1. CoRu3Si8 (R-3m): GGA-PBE volumetric mass density 5.590 g/cm^3, average nearest-neighbor distance ⟨dNN⟩ 2.393 angstrom, a-axis length 3.770 angstrom, c-axis lattice parameter 42.50 angstrom, mean distance d_avg of the 8 nearest atoms from the Ru site 2.477 angstrom
2. Bi2ScAlO6 (P4/mmm): r²SCAN volumetric mass density 8.174 g/cm^3, average nearest-neighbor distance ⟨dNN⟩ 2.062 angstrom, a-axis length 3.928 angstrom, c-axis lattice parameter 7.712 angstrom, mean distance d_avg of the 12 nearest atoms from the Bi site 2.761 angstrom
3. L12 Cu3Al (Pm-3m): r²SCAN volumetric mass density 7.470 g/cm^3, average nearest-neighbor distance ⟨dNN⟩ 2.576 angstrom, a-axis length 3.644 angstrom, smallest separation between any copper atom and another atom 2.576 angstrom
4. BiSbS3 (Pnma): GGA-PBEsol volumetric mass density 5.937 g/cm^3, average nearest-neighbor distance ⟨dNN⟩ 2.596 angstrom, a-axis length 11.13 angstrom, length of lattice vector b 3.906 angstrom, c-axis lattice parameter 10.99 angstrom, average first-shell bond length around the S site 2.686 angstrom
5. Ga5N4As (I-4m2): GGA-PBE volumetric mass density 5.796 g/cm^3, average nearest-neighbor distance ⟨dNN⟩ 2.044 angstrom, a-axis length 3.376 angstrom, c-axis lattice parameter 24.11 angstrom, mean distance d_avg of the 4 nearest atoms from the N site 2.006 angstrom
6. Pb3Hf2O7 (I4/mmm): r²SCAN volumetric mass density 10.12 g/cm^3, average nearest-neighbor distance ⟨dNN⟩ 2.188 angstrom, a-axis length 4.126 angstrom, c-axis lattice parameter 21.02 angstrom, mean distance d_avg of the 6 nearest atoms from the Hf site 2.071 angstrom
7. Y3GaN4 (R-3m): GGA-PBE volumetric mass density 6.041 g/cm^3, average nearest-neighbor distance ⟨dNN⟩ 2.363 angstrom, a-axis length 3.400 angstrom, c-axis lattice parameter 32.33 angstrom, mean distance d_avg of the 6 nearest atoms from the Ga site 2.284 angstrom
8. KZnLuH6 (P3m1): GGA-PBEsol volumetric mass density 5.326 g/cm^3, average nearest-neighbor distance ⟨dNN⟩ 1.896 angstrom, a-axis length 4.989 angstrom, mean distance d_avg of the 6 nearest atoms from the Zn site 1.797 angstrom
9. AlBAs2 (P-3m1): r2SCAN+rVV10 volumetric mass density 4.914 g/cm^3, average nearest-neighbor distance ⟨dNN⟩ 2.306 angstrom, a-axis length 3.295 angstrom, c-axis lattice parameter 13.48 angstrom, average first-shell bond length around the As site 2.653 angstrom
10. CdSO4 (Cmcm): GGA-PBEsol volumetric mass density 4.736 g/cm^3, average nearest-neighbor distance ⟨dNN⟩ 1.613 angstrom, a-axis length 6.771 angstrom, length of lattice vector b 6.331 angstrom, c-axis lattice parameter 6.821 angstrom, mean distance d_avg of the 8 nearest atoms from the Cd site 2.431 angstrom [experiment: CdSO4 (Pmn21): density 4.69 g/cm³ (293 K)]
11. Ca2AuAgSb4 (P-4m2): GGA-PBEsol volumetric mass density 7.516 g/cm^3, average nearest-neighbor distance ⟨dNN⟩ 2.998 angstrom, a-axis length 4.428 angstrom, c-axis lattice parameter 9.825 angstrom, mean distance d_avg of the 12 nearest atoms from the Ca site 3.272 angstrom
12. SnCdSeTe (P4/mmm): r²SCAN volumetric mass density 6.582 g/cm^3, average nearest-neighbor distance ⟨dNN⟩ 2.998 angstrom, a-axis length 4.240 angstrom, c-axis lattice parameter 6.142 angstrom, mean distance d_avg of the 6 nearest atoms from the Cd site 3.022 angstrom
13. VGeSi (F222): r²SCAN volumetric mass density 6.223 g/cm^3, average nearest-neighbor distance ⟨dNN⟩ 2.501 angstrom, a-axis length 4.638 angstrom, length of lattice vector b 8.232 angstrom, c-axis lattice parameter 8.480 angstrom, mean distance d_avg of the 10 nearest atoms from the V site 2.636 angstrom
14. CsTlF3 (Fm-3m), +0.8% biaxial strain in the (110) plane: GGA-PBE volumetric mass density 5.636 g/cm^3, average nearest-neighbor distance ⟨dNN⟩ 2.494 angstrom, minimum first-shell distance around F 2.203 angstrom, d_max from F to its first coordination shell 2.211 angstrom, out-of-plane strain normal to (110) -0.855 %
15. GeSSe (C2), C2 order: GGA-PBEsol volumetric mass density 4.036 g/cm^3, average nearest-neighbor distance ⟨dNN⟩ 2.290 angstrom, a-axis length 8.094 angstrom, length of lattice vector b 9.245 angstrom, c-axis lattice parameter 8.079 angstrom, conventional unit cell angle β 90.05 ° [experiment: GeSSe (β): density 3.6 g/cm³ (phase obtained by shock compression)]
16. ordered MgS0.25Se0.25Te0.5 (I4/mmm): GGA-PBE volumetric mass density 4.148 g/cm^3, average nearest-neighbor distance ⟨dNN⟩ 2.682 angstrom, a-axis length 5.699 angstrom, c-axis lattice parameter 22.85 angstrom